DFT results

Compound & Case & Theory & Remark & Result \\
\hline
gas-phase reaction CH3NCHC(CH2)OH → CH2NCHC(CH2)OH + H & - & a collision-limit estimate on PBE0-D3(BJ) with Lindemann falloff & not checked against measurements & upper bound on the rate constant as log10(k/s⁻¹), 300 °C, 100 Pa N$_2$ -13.6 \\
isolated slab with 8 metal-atom layers built from bulk ferroelectric Pca21 ZrO$_2$ in the (011) orientation & polar axis c, with 1 × (O replaced by 2 F) on each face per 38 Å² cell, faces named by its polarization as cut & r²SCAN+rVV10 & not checked against measurements; the film left that phase as it relaxed, and what it became depends on the search & mean bond length of F bound to 1 cation (at the polarization's positive face) 1.91 Å; mean Bader charge of F bound to 1 cation (at the polarization's positive face) -0.70 e; mean bond distance from F to its 2 nearest-neighbor cations at the surface the polarization points toward 2.19 angstrom; average Bader charge on F atoms bonded to 2 cations at the positively polarized surface -0.80 e; mean bond distance from O to its 3 nearest-neighbor cations at the surface the polarization points toward 2.11 angstrom; average Bader charge on O atoms bonded to 3 cations at the positively polarized surface -1.30 e \\